First-principles data

With rVV10, we obtain for C8H12O4 (P-1) (at 8 GPa) (remark: without LO-TO splitting) a top zone-centre optical mode of 3445 cm^-1.